First-principles data

Task: estimate the SCAN+rVV10 result for a (010) thin film of HfIn₂ (approximately 14 Å thick, with Sn on the outermost In sites).
Answer: electron work function 4.00 eV